First-principles data

Crystal & Space group & Case & Method & Remark & Surface energy [J/m2] \\
\hline
Ni3Si4 & Pnma & (412) surface, no spin & r²SCAN & - & 1.31 \\
GaZnAgTe3 & Cm & (51-2) surface & r²SCAN+rVV10 & - & 0.41 \\
Bi2BaO6 & P-31m & (2-1-12) surface & r²SCAN & - & 0.84 \\
Ni6HfSi4 & R-3m & (11-26) surface & r²SCAN & - & 1.95 \\
NiAsO3 & P1 & (-111) surface & r²SCAN+U & may be polar & 0.80 \\
PbB2Se4 & I422 & (100) surface & r²SCAN & - & 0.24 \\
Nb2HfC3 & C2/m & (131) surface & r²SCAN & - & 1.67 \\
Zn8Ni4Y & I4/mmm & (100) surface, non-spin-polarized & r²SCAN & - & 1.38 \\
Tl5Ho4 & P63/mcm & (10-11) surface & r²SCAN & - & 0.89 \\
Sn3RbAs3 & Pnma & (001) surface & r²SCAN+rVV10 & - & 0.34 \\
MoCa3O6 & P21/c & (001) surface & r²SCAN & - & 1.04 \\
Sc4P3Te & R-3m & (0001) surface & r²SCAN & - & 0.92 \\
WIn2O6 & P212121 & (012) surface & r²SCAN & - & 1.19 \\
GaReV6 & Pm-3 & (210) surface & r²SCAN & - & 2.86 \\
RbAg7Ta4Nb4O24 & I4mm & (001) surface & r²SCAN & may be polar & 0.74 \\
MnCd7Cu16Si8S32 & Cm & (100) surface & r²SCAN & - & 0.25 \\
Al2Mg5Sr & Immm & (010) surface & r²SCAN & - & 0.73 \\
SrNi4Sn2 & I4/mcm & (101) surface, no spin & r²SCAN & - & 1.21 \\
Co2Tb3Ge4 & C2/m & (20-1) surface & r²SCAN & - & 1.24 \\
AlTaTi2C2 & P63/mmc & (10-11) surface & r²SCAN & - & 2.33 \\
Ti3C2Se2 & R-3m & (0001) surface & r²SCAN & - & 0.04 \\
SnTi3N2 & P63/mmc & (10-12) surface & r²SCAN & - & 1.29 \\
ScPtCd & P-62m & (10-11) surface & r²SCAN & - & 1.16 \\
CaPd4P3 & Pnma & (013) surface & r²SCAN & - & 0.78 \\